Formula  System  Method  Remark  Binding energy (positive if bound) relative to 2 separate atoms of interstitial H 4.3 Å into the amorphous Si3N4 (Fermi level at the CBM of Si) [eV]
complex of one nitrogen vacancy and 2 hydrogen atoms near the interface of Si₃N₄ on Si(001)  at a depth of 3.7 Å in amorphous Si₃N₄ from interface 1  hybrid DFT (HSE06)  one site in one model; the defect moves or rebonds away from this site; not checked against measurements  1.40